Computed values

cubic perovskite ScRh3B | DFT (r2SCAN) | formation enthalpy -0.80 eV/atom
Sc6IrO12 (space group R-3) | DFT (r2SCAN) | formation enthalpy -3.19 eV/atom
ThCr2Si2-type YIr2Si2 | DFT (PBEsol) | formation enthalpy -1.13 eV/atom
Ca7V3N9 (space group P-1) | DFT (r2SCAN) | formation enthalpy -1.34 eV/atom
Ag3GeP7 (space group P21/m) | DFT (r2SCAN) | formation enthalpy -0.06 eV/atom
Sc-Ni-Ir compound Sc3Ni2Ir (space group P4/mmm, tetragonal) | r2SCAN+rVV10 | formation enthalpy -0.68 eV/atom
BABF (space group P-62c, hexagonal) | r2SCAN+rVV10 | formation enthalpy -3.50 eV/atom
beryllium cobalt selenide Be35CoSe36 (space group P1, triclinic) | DFT (r2SCAN) | formation enthalpy -0.82 eV/atom
AgAl3As2Se2 (space group P-4m2, tetragonal) | DFT (r2SCAN) | formation enthalpy -0.67 eV/atom
LiTeBr4 (space group Cccm) | r2SCAN+rVV10 | formation enthalpy -0.79 eV/atom
K2TiTeO6 (space group R3, rhombohedral) | hybrid DFT (HSE06) | formation enthalpy -1.97 eV/atom
ZnGeTeO6 (space group P312) | hybrid DFT (HSE06) | formation enthalpy -1.31 eV/atom
BaRu2O6 (space group P-31m) | DFT (r2SCAN) | formation enthalpy -1.67 eV/atom
LaPt3Al2 (space group P6/mmm) | DFT (r2SCAN) | formation enthalpy -1.19 eV/atom
Sr2CaAlO4F (space group Ima2, orthorhombic) | DFT (r2SCAN) | formation enthalpy -3.39 eV/atom
lanthanum nickel copper germanide La2Ni4CuGe3 (space group P-4m2, tetragonal) | DFT (r2SCAN) | formation enthalpy -0.59 eV/atom
BeGeSb2 (space group I-42d) | r2SCAN+rVV10 | formation enthalpy 0.02 eV/atom
La-Ru compound La4Ru (space group I41/amd, tetragonal) | DFT (PBEsol) | formation enthalpy -0.16 eV/atom
ordered Sc1.5Al0.5N (space group P63/mmc, hexagonal) | DFT (r2SCAN) | formation enthalpy -1.57 eV/atom
Ho-Ir compound HoIr (space group Pm-3m, cubic) | DFT (r2SCAN) | formation enthalpy -0.97 eV/atom; vs expt.: formation enthalpy = -161 kJ/mol (298 K, high temperature calorimetry)
Pb3CrO6 (space group Cmc21) | DFT (r2SCAN) | formation enthalpy -1.57 eV/atom
KZn4Sb3O12 (space group R3) | DFT (r2SCAN) | formation enthalpy -1.67 eV/atom
Hf2MoTl (space group P4/mmm) | DFT (r2SCAN) | formation enthalpy -0.13 eV/atom
MgGa2SnAs4 (space group I-42m) | r2SCAN+rVV10 | formation enthalpy -0.40 eV/atom
CeGeSi (space group I41md, tetragonal) | DFT (r2SCAN) | formation enthalpy -0.64 eV/atom
barium niobium nitride Ba2NbN3 (space group C2/c, monoclinic) | DFT (r2SCAN) | formation enthalpy -1.26 eV/atom
ordered Ga0.8Al0.2N (space group I-4m2, tetragonal) | DFT (r2SCAN) | formation enthalpy -0.84 eV/atom
Zr3GeO8 (space group I-42m, tetragonal) | DFT (r2SCAN) | formation enthalpy -3.27 eV/atom
antifluorite sodium sulfide (space group Fm-3m, cubic) | r2SCAN+rVV10 | formation enthalpy -1.27 eV/atom; vs expt.: formation enthalpy = -372 kJ/mol (cubic, 298 K)
Li2Ti2Sb2O (space group I4/mmm, tetragonal) | r2SCAN+rVV10 | formation enthalpy -1.30 eV/atom
lutetium niobium chromium carbide Lu7Nb8CrC16 (space group P-1, triclinic) | DFT (r2SCAN) | formation enthalpy -0.60 eV/atom
UCl4F (space group I4/m) | r2SCAN+rVV10 | formation enthalpy -2.34 eV/atom